Computed values

CCSD(T) with measured sublimation enthalpies gives the reaction Ru(cod)(CO)3(g) + 19/2 O2(g) → Ru(s) + 11 CO2(g) + 6 H2(g) (cod: 1,5-cyclooctadiene) a ΔH(298 K) of reaction of -41.00 eV. ωB97M-V with measured sublimation enthalpies predicts that the reaction MoHCp(CO)3(g) + 1/12 (CH3)3CNH2(g) → Mo(s) + 5/3 CH2CHCCH(g) + 1/12 CH3CN(g) + 3/2 CO2(g) (remark: this method missed its lab check) has a ΔH(298 K) of reaction of 2.27 eV.